Computed values

- CoSi2 (cobalt disilicide) in Fm-3m, cubic, fluorite structure, uniaxial tension along [100], all other stress components relaxed: DFT-r2SCAN (remark: run without spin, though a magnetic state lies lower at the highest stress; past the first instability in r2SCAN) strain energy (at 30% tensile strain) 321.4 meV/atom, strain energy (at 32.5% tensile strain) 373.7 meV/atom, strain energy (at 35% tensile strain) 429.3 meV/atom, strain energy (at 37.5% tensile strain) 487.7 meV/atom, strain energy (at 40% tensile strain) 548.5 meV/atom, strain energy (at 42.5% tensile strain) 611.2 meV/atom
- single Ru adatom on diamond(111), with one H on each top C atom: DFT-PBEsol (remark: the same calculation in r2SCAN+rVV10 missed its lab check on barriers; it has partly or wholly broken a bond of the surface; assumes that the spin changes freely along the path) hopping diffusion barrier in the easiest direction 0.109 eV